| formula | space group | system | theory | result | measured |
|---|---|---|---|---|---|
| LaPt₅ | No. 191 | - | PBE | bulk modulus 179 GPa | - |
| CsO₈W₂Y | No. 126 | - | an optimally tuned hybrid (PBE-based) | tuned share of exact exchange at short range 25.5 %; spread of the Wannier function that it's tuned on 1.19 Å² | - |
| INZr | No. 2 | - | PBE | volume 28 Å³/atom | - |
| Li₅Mn₂N₄ | No. 111 | - | r²SCAN | computed band gap 0.7 eV | - |
| Pb2VO3F3 | Cm | - | r²SCAN | formation energy -2.4 eV/atom | - |
| IrPSe | No. 198 | start: r²SCAN | G0W0@r²SCAN | least direct gap by G0W0 from r2SCAN 2.72 eV; excess of the least direct gap over the band gap by G0W0 from r2SCAN 0.64 eV | - |
| YMn2O5 | Pbam | - | r²SCAN+U | largest atomic moment 3.27 μB; magnetisation 0.00 T; lead of parallel spins over the best other order -7 meV per magnetic atom | YMn2O5 (phase not stated): ordered moment 3.25 μB (for Mn, 4.2 K, Mn3+ site, helical order, neutron diffraction) |
| CaEr6Ir2Po2 | Imm2 | - | r²SCAN | volume 27 Å³/atom | - |